First-principles data

Q: What does transition-state theory on r2SCAN+rVV10 give for the reaction C7H8N* + H* → toluidine at a full inhibitor layer of p-toluidine (bound by toluidine + OH* → C7H8N* + H2O; 4.2 per nm²) on amorphous HfO2 surface bearing 6.7 OH groups per nm² (1.19 nm² supercell) (remark: this method missed its lab check on layers' densities and losses; one patch of a glass that a learned potential made)?
A: The activation energy of the forward reaction from the local Arrhenius slope at 250 °C is 0.56 eV, the log10 of the forward pre-exponential factor (in s⁻¹) at 250 °C is 13.0, the log10 of the forward rate constant in s⁻¹ at 250 °C is 7.6, the log10 of the backward rate constant (s⁻¹) at 250 °C is 11.1, the Ea for desorption of the gaseous product (Arrhenius, 250 °C) is 1.10 eV and the log10 of the prefactor of desorption of the gaseous product in s⁻¹ at 250 °C is 19.0.

Task: estimate the transition-state theory on r2SCAN+rVV10 result for the reaction Ru(cymene)(chd) → Ru(chd)* + cymene* (Ru(cymene)(chd) = (1,3-cyclohexadiene)(p-cymene)ruthenium) at a full inhibitor layer of aniline (bound by aniline → C6H6N* + ½ H2; 4.5 per nm²), less one molecule per cell, on clean TiN (100) facet (in-plane cell area 1.78 nm², pressure of the gas 10 Pa) (remark: not checked against measurements; from a constrained structure, not a true saddle; its electronic state is in doubt; the final products' energy is unknown; the inhibitors move aside, over an unknown barrier; with estimated vibrations).
Answer: log10 of net reaction events per site per second at 150 °C, disregarding competing reactions -55.9, log10 of net reaction events per site per second at 250 °C, disregarding competing reactions -45.7 and log10 of net reaction events per site per second at 350 °C, disregarding competing reactions -38.8

Task: estimate the transition-state theory on optB88-vdW//r2SCAN+rVV10 result for the reaction Hf(NMe2)4 → Hf(NMe2)3* + NMe2* (Hf(NMe2)4 = tetrakis(dimethylamido)hafnium) at a full inhibitor layer of pinacolborane (bound by HBpin → BC6H12O2* + ½ H2; 2.7 per nm²) on clean W(110) surface (in-plane cell area 1.48 nm², pressure of the gas 10 Pa) (remark: not checked against measurements; from a constrained structure, not a true saddle; the inhibitors move aside, over an unknown barrier; with estimated vibrations).
Answer: log10 of the first-order rate constant for reaction of the adsorbed species, in s⁻¹, at 250 °C -40.4

Q: What does transition-state theory on optB88-vdW//r2SCAN+rVV10 give for the reaction N-H* + Hf(MeCp)2Me(OMe) → N-Hf(MeCp)2Me* + MeOH (Hf(MeCp)2Me(OMe) = methoxo(methyl)bis(methylcyclopentadienyl)hafnium) on α-cristobalite SiO2(101) surface with 4.9 NH2 groups per nm² (in-plane cell area 1.63 nm², pressure of the gas 10 Pa) (remark: r2SCAN+rVV10 missed its lab check on sticking probabilities; the slab has a lower form; the surface is metastable, as it has a lower form)?
A: The log10 of net reaction events per site per second at 150 °C, disregarding competing reactions is -6.4, the log10 of net reaction events per site per second at 250 °C, disregarding competing reactions is -6.1, the log10 of net reaction events per site per second at 350 °C, disregarding competing reactions is -5.8 and the log10 of net reaction events per site per second at 450 °C, disregarding competing reactions is -5.6.

Q: What does transition-state theory on r2SCAN+rVV10 give for the reaction HfCl4 → HfCl3* + Cl* at a full inhibitor layer of aniline (bound by aniline → C6H6N* + ½ H2; 3.3 per nm²), less one molecule per cell, on clean Ru(10-10) surface (in-plane cell area 0.92 nm², pressure of the gas 10 Pa) (remark: not checked against measurements; r2SCAN+rVV10's magnetism here may be an artefact; the product can fall back, so it assumes a further step that takes 1 s; with estimated vibrations)?
A: The log10 of net reaction events per site per second at 150 °C, disregarding competing reactions is 4.1, the log10 of net reaction events per site per second at 250 °C, disregarding competing reactions is 4.0 and the log10 of net reaction events per site per second at 350 °C, disregarding competing reactions is 3.4.